Task: estimate the r²SCAN result for nitrogen trapped by the nickel vacancy in NiSi2 in No. 225 (remark: not checked against measurements).
Answer: log10 of the vacancy concentration per host atom required to trap 50% of the N at 100 °C -17.0, log10 of the vacancy concentration per host atom required to trap 50% of the N at 400 °C -9.6 and log10 of the vacancy concentration per host atom required to trap 50% of the N at 800 °C -6.2